Crystal	Symmetry	Theory	Result
V14MoRh	P4/mmm	r2SCAN meta-GGA	mean net atomic charge of V from Bader analysis 0.21 e; mean net atomic charge of Mo from Bader analysis -1.11 e; mean net atomic charge of Rh from Bader analysis -1.83 e
Bi2O6Ru	P4_2/mnm	r2SCAN meta-GGA	mean net atomic charge of Bi from Bader analysis 2.16 e; mean net atomic charge of Ru from Bader analysis 2.10 e; mean net atomic charge of O from Bader analysis -1.07 e
InYbZn	P6_3/mmc	r2SCAN meta-GGA	mean net atomic charge of Yb from Bader analysis 1.31 e; mean net atomic charge of Zn from Bader analysis -0.55 e; mean net atomic charge of In from Bader analysis -0.76 e
S2SnTl2	P2_1/c	r2SCAN+rVV10	mean net atomic charge of Tl from Bader analysis 0.52 e; mean net atomic charge of Sn from Bader analysis 0.97 e; mean net atomic charge of S from Bader analysis -1.00 e
silver chromium diselenide	R-3m	r2SCAN meta-GGA	mean net atomic charge of Ag from Bader analysis 0.27 e; mean net atomic charge of Cr from Bader analysis 1.28 e; mean net atomic charge of Se from Bader analysis -0.78 e
Ge2Ru3SiZr3	P-62m	r2SCAN meta-GGA	mean net atomic charge of Zr from Bader analysis 1.64 e; mean net atomic charge of Ru from Bader analysis -0.90 e; mean net atomic charge of Ge from Bader analysis -1.18 e; mean net atomic charge of Si from Bader analysis 0.12 e
CrMnP	Pnma	r2SCAN meta-GGA	mean net atomic charge of Cr from Bader analysis 0.90 e; mean net atomic charge of Mn from Bader analysis 0.36 e; mean net atomic charge of P from Bader analysis -1.26 e
Co3Ir2	P2/c	r2SCAN meta-GGA	mean net atomic charge of Co from Bader analysis 0.26 e; mean net atomic charge of Ir from Bader analysis -0.40 e
CNTa4	C2/m	r2SCAN meta-GGA	mean net atomic charge of Ta from Bader analysis 0.96 e; mean net atomic charge of C from Bader analysis -2.02 e; mean net atomic charge of N from Bader analysis -1.84 e
CrRuTi2	P4/mmm	r2SCAN meta-GGA	mean net atomic charge of Ti from Bader analysis 1.21 e; mean net atomic charge of Cr from Bader analysis -0.80 e; mean net atomic charge of Ru from Bader analysis -1.63 e
CaCu2F8Pb	I-4	r2SCAN+U	mean net atomic charge of Ca from Bader analysis 1.71 e; mean net atomic charge of Pb from Bader analysis 1.65 e; mean net atomic charge of Cu from Bader analysis 1.41 e; mean net atomic charge of F from Bader analysis -0.77 e
weberite-type calcium pyroantimonate	-	r2SCAN meta-GGA	mean net atomic charge of Ca from Bader analysis 1.63 e; mean net atomic charge of Sb from Bader analysis 3.11 e; mean net atomic charge of O from Bader analysis -1.36 e
MgPd2Si	Cmcm	r2SCAN meta-GGA	mean net atomic charge of Mg from Bader analysis 1.61 e; mean net atomic charge of Pd from Bader analysis -1.04 e; mean net atomic charge of Si from Bader analysis 0.46 e
Y5AlSe4	I4/m	r2SCAN meta-GGA	mean net atomic charge of Y from Bader analysis 1.66 e; mean net atomic charge of Al from Bader analysis -1.96 e; mean net atomic charge of Se from Bader analysis -1.58 e
CoRh2Pt5	Fmmm	r2SCAN meta-GGA	mean net atomic charge of Co from Bader analysis 0.72 e; mean net atomic charge of Rh from Bader analysis 0.20 e; mean net atomic charge of Pt from Bader analysis -0.22 e
NH4B5O6(OH)4·2H2O	Aea2	r2SCAN+rVV10	mean net atomic charge of N from Bader analysis -1.17 e; mean net atomic charge of H from Bader analysis 0.60 e; mean net atomic charge of B from Bader analysis 2.43 e; mean net atomic charge of O from Bader analysis -1.51 e
ordered Mg0.75Cd0.125Zn0.125O	P4/mmm	r2SCAN meta-GGA	mean net atomic charge of Mg from Bader analysis 1.75 e; mean net atomic charge of Cd from Bader analysis 1.25 e; mean net atomic charge of Zn from Bader analysis 1.30 e; mean net atomic charge of O from Bader analysis -1.63 e
AuMgMn2N	P4/mmm	r2SCAN meta-GGA	mean net atomic charge of Mg from Bader analysis 1.66 e; mean net atomic charge of Mn from Bader analysis 0.96 e; mean net atomic charge of Au from Bader analysis -1.72 e; mean net atomic charge of N from Bader analysis -1.86 e
BF6InSn	C2	r2SCAN+rVV10	mean net atomic charge of In from Bader analysis 0.91 e; mean net atomic charge of Sn from Bader analysis 1.60 e; mean net atomic charge of B from Bader analysis 2.52 e; mean net atomic charge of F from Bader analysis -0.84 e
Au2Br6Hf	C2/c	r2SCAN+rVV10	mean net atomic charge of Au from Bader analysis 0.21 e; mean net atomic charge of Hf from Bader analysis 2.27 e; mean net atomic charge of Br from Bader analysis -0.45 e
CuInScY	F-43m	r2SCAN meta-GGA	mean net atomic charge of Y from Bader analysis 1.53 e; mean net atomic charge of Sc from Bader analysis 1.45 e; mean net atomic charge of Cu from Bader analysis -1.21 e; mean net atomic charge of In from Bader analysis -1.77 e
Ag2Ga2Y5	Cmce	r2SCAN meta-GGA	mean net atomic charge of Y from Bader analysis 1.54 e; mean net atomic charge of Ag from Bader analysis -1.85 e; mean net atomic charge of Ga from Bader analysis -2.00 e
At4Ba4Si	C2/m	r2SCAN+rVV10	mean net atomic charge of Ba from Bader analysis 1.32 e; mean net atomic charge of Si from Bader analysis -2.18 e; mean net atomic charge of At from Bader analysis -0.77 e
La3NSe3	Pnma	r2SCAN+rVV10	mean net atomic charge of La from Bader analysis 1.85 e; mean net atomic charge of N from Bader analysis -1.68 e; mean net atomic charge of Se from Bader analysis -1.29 e